In4AsPO10 (P1)
functional: MACE-MPA-0 (machine-learned potential)
formation energy: -1.8 eV per atom

ZrWC2 (P-6m2)
functional: DFT-PBEsol
formation energy: -0.2 eV per atom

MgZn4O5 (Imm2)
functional: DFT (LDA)
remark: doubtful: it includes the strain energy of another functional's geometry
formation energy: -1.9 eV per atom

Be6MnFeCo2Zn6 (I-42m)
functional: DFT-PBE
remark: doubtful: it includes the strain energy of another functional's geometry
formation energy: 0.0 eV per atom

Ru2Rh (C2/m)
functional: DFT-PBEsol
formation energy: 0.0 eV per atom

Al6GaBP8 (F-43m)
functional: DFT-PBEsol
formation energy: -0.4 eV per atom

Hf3Fe3PbGe2 (P-62m)
functional: SevenNet-0 (machine-learned potential)
formation energy: -0.3 eV per atom

AgSbS2 (C2/c)
functional: MACE-MPA-0 (machine-learned potential)
formation energy: -0.2 eV per atom
observed: AgSbS2 (phase not stated): formation enthalpy = -103 kJ/mol, or -0.267 eV/atom (298 K, EMF)